{"formula": "rhombohedral Rb4PtAs2", "sg": "R-3m", "xc": "PET-OMat-S (machine-learned potential)", "cell volume per atom [Å³/atom]": 41.3}
{"formula": "tetragonal CaZnBiSb", "sg": "I4/mmm", "case": "-1% biaxial strain in the (100) plane", "xc": "PET-MAD-S 1.6 (machine-learned potential)", "cell volume per atom [Å³/atom]": 26.6}